SiO₂(0001) (α-quartz) with a surface hydroxyl density of 9.7 nm⁻² in the form of geminal silanols, etch step (*O)SiF3 + HF(g) + HF(g) → *OH + HF(g) + SiF4(g) (HF breaking the last Si-O back bond, with a second HF as the proton's relay; once the site has reacted with 1 HF), lateral cell area of 1.44 nm² by HSE06-D3(BJ)//r²SCAN+rVV10 (remark: not checked against measurements) -> combined adsorption energy of the two reactant molecules before reaction (negative = exothermic) -1.00 eV
Ge(110):H (1 H per top Ge), etch step (*Ge)(*GeH)2GeF + HF(g) + NH3(g) → (*GeH)2GeF2 + *GeH + NH3(g) (HF breaking the Ge-Ge back bond, with NH3 as the proton's relay), periodic slab with a lateral area of 1.36 nm² by rev-vdW-DF2//r²SCAN+rVV10 (remark: not checked against measurements) -> combined adsorption energy E_ads of both molecules in the pre-reaction complex (negative if favourable) -1.04 eV, overall reaction energy (isolated reactants to isolated products) 0.00 eV, energy of reaction from infinitely separated reactants to surface-bound products prior to desorption -0.29 eV, E_des of the gaseous product 0.29 eV